Simulation summary

Crystal & Space group & Case & Functional & Remark & Result \\
\hline
Au & Fm$\bar{3}$m, cubic & vacancy-mediated jump of one Ru solute atom into an adjacent vacant Au site, jump distance 2.92 Å, fractional displacement (0, 0.5, 0.5) & PBEsol & not checked against measurements; sensitive to the k-points; not relaxed in its magnetic state; may depend on the cell's size & saddle-point energy relative to the initial state 1.34 eV \\
amorphous In-Ga oxide (In:Ga = 3:1) & - & O atom (bonded to 2 In and 1 Ga; 3.81 Å from the defect) at an O vacancy (charge +2; the missing O was bonded to 2 In and 2 Ga; nearest metals In at 2.2 Å, Ga at 2.4 Å, In at 2.5 Å, Ga at 2.6 Å and Ga at 3.4 Å) & r2SCAN & such values missed their lab check; a learned potential made the glass; includes a lasting rearrangement of the glass & C_Q (e²qQ/h) of ¹⁷O 4.48 MHz; η$_{Q}$ 0.08 \\
wurtzite AlN co-doped with Zn (16.7% of cation sites) and Hf (16.7% of cation sites) & - & (0001) growth plane, -3% biaxial strain, disorder represented by a single quasi-random Al$_{32}$Zn$_{8}$Hf$_{8}$N$_{48}$ supercell & r2SCAN & the same calculation in r2SCAN+rVV10 missed its lab check & piezoelectric coupling coefficient k$_{t}$^2 4.7 % \\
GaHF + F⁻ channel of DEA to gaseous GaHF$_{2}$ & - & - & B2GP-PLYP-D3(BJ)//ωB97X-D3(BJ) & not checked against measurements & thermochemical threshold at 0 K 2.11 eV \\
subsurface O_i in NbSi$_{2}$(10$\bar{1}$2) (Si termination) & - & least strongly bound atom of the O adlayer (4.9 nm⁻², 5 per cell), lowest-energy site at a depth of 2.15 to 4.3 Å, other adatoms remaining on the surface & rev-vdW-DF2 & this method missed its lab check on pure metals & energy difference ΔE with respect to O at the surface adsorption site 3.08 eV \\
the gas-phase dissociative ionization e⁻ + MoCl2(CO)2 → MoCl2(CO) + CO⁺ + 2 e⁻ & - & - & ωB97M-V//ωB97X-D3(BJ) & not checked against measurements; a ground state's spin is unsure & thermochemical threshold at 0 K 15.77 eV \\
hydrogen-terminated silicon (111) surface (one H per topmost atom) after replacing 2.6 hydrogen atoms per square nanometer with chlorine & - & recoil ejection of Cl from the surface, topmost Cl, bonded to 1 surface Si atom, initial velocity along the outward normal, 1.15 nm² supercell, T = 0 K & HSE06 on r²SCAN geometries & the same calculation in r2SCAN missed its lab check on differences between elements' cohesive energies & E$_{removal}$ (neutral Cl to infinite separation, unrelaxed) 4.15 eV \\
amorphous indium gallium zinc oxide with an atomic ratio of In:Ga:Zn = 1:1:2 & - & O atom (bonded to 2 Ga and 1 Zn; 3.88 Å from the defect) at an O vacancy holding two H (charge 0; as two H on metals; the missing O was bonded to 2 In and 2 Zn; nearest metals Zn at 1.8 Å, In at 2.2 Å, In at 2.4 Å, Zn at 3.0 Å and Ga at 3.4 Å) & LAK on r²SCAN geometries & such values missed their lab check; a learned potential made the glass & C_Q (e²qQ/h) of ¹⁷O 4.62 MHz \\
scission of PtCl2(CO)* into PtCl(CO)* and Cl* on the (011) face of PtSi terminated by Si (axes b < a < c) & - & - & harmonic transition-state theory on RPBE//rev-vdW-DF2 & the saddle is mainly another motion than the bond's breaking; further bonds break past the saddle & log10 k$_{fwd}$ (s⁻¹) at 200 °C 11.3; log10 k$_{fwd}$ (s⁻¹) at 300 °C 11.5; log10 k$_{fwd}$ (s⁻¹) at 400 °C 11.6; base-10 logarithm of the per-site reverse rate constant in s⁻¹ at 300 °C and unit coverages 0.3 \\
the aqueous equilibrium [Bi(OH)3] + H2O ⇌ [Bi(OH)4]⁻ + H⁺ & - & - & PBE0-D3(BJ)/SMD//B3LYP-D4 with no outer waters and a literature proton hydration energy & the same calculation in ωB97M-V/SMD missed its lab check; the method's mean absolute error on like measurements is 4.1 log units & ionisation constant pKa at 25 °C 18.7 \\
cubic In$_{2}$O$_{3}$ & - & Ru incorporated on the In sublattice, substitutional site 8a, coordination number 6 with O ligands, mean bond length at the site 2.18 Å & r2SCAN & the spin is unsure & no. of unpaired e⁻ (charge +2) 3; no. of unpaired e⁻ (charge +1) 2; Ru site-projected magnetic moment inside the PAW augmentation sphere, defect charge +2 2.16 μB; Ru site-projected magnetic moment inside the PAW augmentation sphere, defect charge +1 1.65 μB \\
SrHg$_{3}$ & P6$_{3}$/mmc, hexagonal & r²SCAN geometry & PBEsol & - & mean Fermi velocity v$_{F}$ 7.79 ×10⁵ m/s \\
(100) surface of antipolar orthorhombic (Pbca) Hf0.5Zr0.5O2 & - & long axis a, with water at a chemical potential of -1.0 eV from a free molecule's energy at 0 K, lowest termination found & r²SCAN+rVV10 & not checked against measurements & water coverage 7.5 H2O per nm² \\
aqueous reaction Si(NH$_{2}$)$_{2}$F-NHSiH$_{3}$ + H$_{3}$PO$_{4}$ + H$_{3}$O⁺ (Si–N cleavage, silicon nitride cluster model) & - & associative reaction path, 1 M etchant as a preformed complex, 3 added explicit waters & PBE0-D3(BJ)/SMD//B3LYP-D4 & this method missed its lab check; the change with temperature is unreliable; probably overstates the barrier, as another protonated group would leave first; ωB97M-V's Si-N barriers are far below those from measured etch rates & lg(k/s⁻¹) per bond from Eyring theory at 80 °C and c(preassociated etchant) = 1 mol/L 5.6; lg(k/s⁻¹) per bond from Eyring theory at 160 °C and c(preassociated etchant) = 1 mol/L 7.0 \\
second transition state in the aqueous oxidation of the Ge-Si bond of Ge(OSiH3)(SiH3)2-SiH3 (a cluster model of SiGe under its native oxide) by peracetic acid & - & 3 further explicit waters, etchant at 1 mol/L, multistep oxidation; at this point: Ge-O forms, Ge-Si breaks, O-O breaks and H transfer & B3LYP-D4/C-PCM & - & internuclear distance of the scissile Ge–Si bond to the leaving group 2.478 Å; imaginary frequency magnitude 419 cm-1; r(Ge–O, forming) 2.711 Å; entering group–reaction centre–leaving group angle 40 degrees \\
AlCl3 + ScI3 → AlCl3I + ScI2 reaction with all species adsorbed on Al/Sc-terminated Al3Sc(111) & - & - & r²SCAN+rVV10//rev-vdW-DF2 & this method puts whole depositions too far uphill & reaction energy with each species adsorbed separately 1.34 eV \\